{"formula": "Gd7RuI12", "sg": "R-3, #148", "xc": "r2SCAN+rVV10", "mean atoms-in-molecules (AIM) charge on Gd [e]": 1.57, "mean atoms-in-molecules (AIM) charge on Ru [e]": -2.60, "mean atoms-in-molecules (AIM) charge on I [e]": -0.70}
{"formula": "Cs2CdBr3Cl", "sg": "Immm, #71", "xc": "r2SCAN+rVV10", "mean atoms-in-molecules (AIM) charge on Cs [e]": 0.85, "mean atoms-in-molecules (AIM) charge on Cd [e]": 1.13, "mean atoms-in-molecules (AIM) charge on Br [e]": -0.71, "mean atoms-in-molecules (AIM) charge on Cl [e]": -0.73}